Nb3ICl7 in P3m1 was studied in r2SCAN+rVV10, where its mean on-site interatomic force constant (IFC) for Nb equals 291 N/m, its mean on-site interatomic force constant (IFC) for I equals 146 N/m and its mean on-site interatomic force constant (IFC) for Cl equals 104 N/m.
half-Heusler NbIrSn was studied in r2SCAN, where its mean on-site interatomic force constant (IFC) for Nb equals 222 N/m, its mean on-site interatomic force constant (IFC) for Ir equals 255 N/m and its mean on-site interatomic force constant (IFC) for Sn equals 200 N/m.
Sr2GaSiP in P21/m was studied in r2SCAN+rVV10, where its mean on-site interatomic force constant (IFC) for Sr equals 71 N/m, its mean on-site interatomic force constant (IFC) for Ga equals 125 N/m, its mean on-site interatomic force constant (IFC) for Si equals 87 N/m and its mean on-site interatomic force constant (IFC) for P equals 130 N/m.
Mg5Al7O16 in P2/m was studied in r2SCAN, where its mean on-site interatomic force constant (IFC) for Mg equals 201 N/m, its mean on-site interatomic force constant (IFC) for Al equals 281 N/m and its mean on-site interatomic force constant (IFC) for O equals 250 N/m.
Within r2SCAN+rVV10, indium(III) selenide in Imm2 is found to have a mean on-site interatomic force constant (IFC) for In of 140 N/m and a mean on-site interatomic force constant (IFC) for Se of 113 N/m.
ScWN3 in R3c was studied in r2SCAN, where its mean on-site interatomic force constant (IFC) for Sc equals 173 N/m, its mean on-site interatomic force constant (IFC) for W equals 509 N/m and its mean on-site interatomic force constant (IFC) for N equals 257 N/m.
Within r2SCAN, orthorhombic potassium perchlorate is found to have a mean on-site interatomic force constant (IFC) for K of 32 N/m, a mean on-site interatomic force constant (IFC) for Cl of 1334 N/m and a mean on-site interatomic force constant (IFC) for O of 348 N/m.
Within r2SCAN+U, U3O8 in Cmcm is found to have a mean on-site interatomic force constant (IFC) for U of 482 N/m and a mean on-site interatomic force constant (IFC) for O of 150 N/m.